Compound; Symmetry; System; Functional; Result
HfAuGa; P-62m, no. 189; on the lattice of HfRhGa; OFR2; mean density of states in a window of roughly ±0.2 eV centred on E_F 0.524 states/eV per atom
FeCo2Zn; Fm-3m, no. 225; -; SCAN; "mean density of states in a window of roughly ±0.2 eV centred on E_F 0.927 states/eV per atom; average Fermi velocity 2.927 10⁵ m/s; DOS spin polarization near E_F -65.20 %; maximum atom-resolved spin moment 2.838 Bohr magnetons"
SrFe2S6; P-31m, no. 162; -; LDA; mean density of states in a window of roughly ±0.2 eV centred on E_F 0.459 states/eV per atom
Hf4Zr2FeAs2; Amm2, no. 38; -3% uniaxial strain along [010]; HSE12; "mean density of states in a window of roughly ±0.2 eV centred on E_F 0.435 states/eV per atom; strain-induced change in total energy 11.11 meV per atom; uniaxial stress (+ tensile, − compressive) -6.374 GPa"
Y2CrMoCSi2; Cm; -; vdW-DF-cx; mean density of states in a window of roughly ±0.2 eV centred on E_F 0.357 states/eV per atom
Mg2Au3Ag4; C2/m, no. 12; at 5 GPa; PBEsol; mean density of states in a window of roughly ±0.2 eV centred on E_F 0.232 states/eV per atom
Mn3Al2Si; Cmmm, no. 65; on the lattice of Mn3Al2Ge; r2SCAN; "mean density of states in a window of roughly ±0.2 eV centred on E_F 0.433 states/eV per atom; DOS spin polarization near E_F -29.40 %; maximum atom-resolved spin moment 2.783 Bohr magnetons; orbital magnetic moment of the most magnetic element 0.015 Bohr magnetons"
Pt2Si3; P63/mmc, no. 194; +0.5% uniaxial strain along [11-20]; WC; mean density of states in a window of roughly ±0.2 eV centred on E_F 0.294 states/eV per atom